With r2SCAN+D4, we obtain for Ta$_4$SbSe$_2$ (#139) (remark: the magnetic order is undecided) a maximum local moment m$_{max}$ of 0.22 Bohr magnetons, a μ_0M_s of 0.00 T, a magnitude of the spin polarisation of the Fermi-level density of states of 0.00 % and an energetic preference for ferromagnetism over the lowest-lying alternative ordering of -1 meV per magnetic atom.